{"formula": "GaBN2", "sg": "P3m1, #156", "xc": "DD-PBE0", "calculated smallest direct gap [eV]": 4.922}